{"formula": "Bi3Al5O12", "sg": "Ia-3d", "xc": "DFT (r2SCAN)", "volume [Å³/atom]": 11.5}
{"formula": "orthorhombic zirconium ruthenium phosphide", "xc": "DFT (r2SCAN)", "square root of the a-axis mean-square displacement of P at 298 K [Å]": 0.064, "root mean square displacement (RMSD) of P along the crystallographic b axis at 298 K [Å]": 0.061, "rms thermal displacement of P atoms parallel to c at 298 K [Å]": 0.070}
{"formula": "triclinic PtS4F", "sg": "P-1, #2", "case": "electrons in the conduction band", "xc": "HSE06+SOC", "Seebeck coefficient at 600 K and a carrier concentration of 1e+18 cm⁻³ [μV/K]": -713, "Seebeck coefficient at 600 K and a carrier concentration of 1e+19 cm⁻³ [μV/K]": -515, "Seebeck coefficient at 600 K and a carrier concentration of 1e+20 cm⁻³ [μV/K]": -322, "Seebeck coefficient at 600 K and a carrier concentration of 1e+21 cm⁻³ [μV/K]": -149}
{"formula": "orthorhombic AuLaO3", "sg": "Pbcm, #57", "case": "p-type conduction", "xc": "HSE06+SOC", "Seebeck coefficient at 900 K and a carrier concentration of 1e+18 cm⁻³ [μV/K]": 788, "Seebeck coefficient at 900 K and a carrier concentration of 1e+19 cm⁻³ [μV/K]": 590, "Seebeck coefficient at 900 K and a carrier concentration of 1e+20 cm⁻³ [μV/K]": 392, "Seebeck coefficient at 900 K and a carrier concentration of 1e+21 cm⁻³ [μV/K]": 193}